Computed values

## α-cristobalite SiO2 (101) with silanol number α_OH = 4.9 nm⁻² (single silanols), O atom (in CHNO; bonded to C; accepting 2 H bonds from O) of reacted HNCO (turned into CH2NO2 (with OH from the slab, on Si)), coverage 0.61 per nm²
PBEsol ΔSCF on r2SCAN+rVV10 geometries results
remark: its lab check passed, but had no case like this; other products may be lower
O 1s XPS binding energy referred to the vacuum level of the surface before adsorption and calibrated to a single measured peak: 537.88 eV
oxygen 1s core-electron binding energy shift (ΔCEBE) from the same level in the substrate: -0.06 eV